Ca2Au2Pb in P4/mbm, (100) surface, 7.9 Å film
functional: DFT-LDA
E_vac − EF: 3.0 eV